Calculated properties

Calculations on the reaction C8H18O3P* + H2 → OctPO3H2 + H* at a full inhibitor layer of octylphosphonic acid (bound by OctPO3H2 + OH* → PC8H18O3* + H2O; 4.1 per nm²) on non-crystalline SiO₂ with 4.1 surface OH groups per square nanometer (A = 1.45 nm² per cell) with r²SCAN+rVV10 (remark: one patch of a glass that a learned potential made; the reference surface relaxed to a lower form; the slab has a lower form) yield a H–O separation at the saddle point for the bond that forms of 1.39 angstrom, a H–Si separation at the saddle point for the bond that forms of 1.71 angstrom, a H-H distance at the transition state, for a bond that the reaction breaks of 0.90 angstrom, an O–Si separation at the saddle point for the bond that breaks of 2.43 angstrom, a lower bound on the imaginary frequency of the transition state of 693 cm-1 and a ΔZPE‡ relative to the separated reactants of 0.13 eV.